First-principles data

Formula & Space group & System & Method & Remark & Result \\
\hline
a-Al2O3 with a surface OH coverage of 7.2 per nm² & - & reaction MoF6 → MoF5* + F* at a full inhibitor layer of acetic acid (bound by AcOH + OH* → C2H3O2* + H2O; 5.4 per nm²), less one molecule per cell,, 1.11 nm² cell, gas at 10 Pa & transition-state theory on optB88-vdW//r2SCAN+rVV10 & not checked against measurements; one patch of a glass that a learned potential made; the reference layer relaxed to a lower form; the slab has a lower form; with estimated vibrations & log10 of the rate constant of the reaction from the adsorbed state in s⁻¹ (400 °C) -2.0 \\
diamond cubic elemental silicon & - & interstitial zirconium, net spin 3 μB at charge +1 and 2 μB at charge 0 & HSE06 & the spin is unsure; from an extrapolated curve; such barriers missed their lab check, and real ones can be far lower & classical capture barrier from the configuration-coordinate curves (electron capture at charge +1) 0.22 eV \\
InGaZnO4 (amorphous, quench rate = 270 K/ps) & - & Zn atom (bonded to 3 O; 2.86 Å from the defect) at interstitial H (charge -1; as H on metal; nearest metals In at 1.9 Å, In at 1.9 Å, Zn at 2.9 Å, Ga at 3.1 Å and Zn at 3.7 Å) & r2SCAN & not checked against measurements; a learned potential made the glass; usually not the lowest form at this charge; without the cell's charged background, about 0.2 eV higher per unit of positive charge; with the core hole its sign may differ & initial-state Zn 1s binding-energy shift (relative to its element's mean in the defect-free film) 0.54 eV; initial-state Zn 1s binding-energy shift (relative to the same atom without the defect) -0.16 eV \\
a free-standing (101) film of 8 cation layers cut from polar orthorhombic (Pca21) HfO2 & - & polar axis c, with 3 HF taken up on each face per 36 Å² cell & one-shot HSE06 on r2SCAN+rVV10 orbitals and geometries & not checked against measurements; it may have no barrier to the lower form; sensitive to the arrangement of H; only metastable & change in ionisation energy from the bare film (from the bulk band edge, mean of both faces) 0.80 eV \\
reaction Co(tmeda)* → Co* + tmeda* on Co/Si-terminated CoSi(100) & - & tmeda: tetramethylethylenediamine & r2SCAN+rVV10//rev-vdW-DF2 & the same calculation in rev-vdW-DF2 missed its lab check; the energy of spin polarization is rev-vdW-DF2's; may be too high, as its change with spin is borrowed; DFT didn't follow the whole path; the slab's lower magnetic state isn't used & activation barrier from the adsorbed reactant 1.59 eV \\
hydroxylated α-cristobalite SiO2(101) (single silanols, 4.9 OH/nm²) & - & O atom (in H3OSi; bonded to H and Si; accepting an H bond from O, donating an H bond to O) of the adsorbed product of the step O-SiH2I* + H2O → O-SiH2(OH)* + HI (earlier: SiH2I2 binds at O-H and loses I as HI), coverage 0.61 per nm² & r2SCAN+rVV10 & the product may have lower forms & bond length O-H 0.97 Å; bond length O-Si 1.64 Å; hydrogen-bond length from H to its acceptor (accepted from O) 1.81 Å; hydrogen-bond length from H to its acceptor (donated to O) 1.97 Å; height above the adsorbate-free surface's top heavy atom 1.1 Å \\
amorphous In-Zn-O with In:Zn = 5:1 & - & In atom (bonded to 6 O; 3.48 Å from the defect) at interstitial H (charge -1; as a hydroxyl; nearest metals In at 2.5 Å, In at 2.6 Å, In at 2.6 Å, In at 2.7 Å and In at 3.0 Å) & HSE06 on r2SCAN geometries & such values missed their lab check, which had only other elements; a learned potential made the glass; it may ionize in a larger cell; metals trap two of the electrons, and in HSE06 such forms are almost never as stable as charge +1; includes a lasting rearrangement of the glass & quadrupole coupling C_Q of ¹¹⁵In 290 MHz \\
Tl2PdSe2 & Pbam & r2SCAN structure, axes c < a < b & r2SCAN & without dispersion, so weakly bound layers or chains may lie too far apart; its Fermi surface is small, so slight doping could change this greatly; it has a gap, or nearly one, in some functional, so may be no metal & product ρλ of resistivity and mean free path (constant mean free path, along a) 1240 ×10⁻¹⁶ Ω m²; product ρλ of resistivity and mean free path (constant mean free path, along b) 554 ×10⁻¹⁶ Ω m²; product ρλ of resistivity and mean free path (constant mean free path, along c) 692 ×10⁻¹⁶ Ω m²; product ρλ of resistivity and mean free path (constant mean free path, from the conductivity's mean over directions) 740 ×10⁻¹⁶ Ω m² \\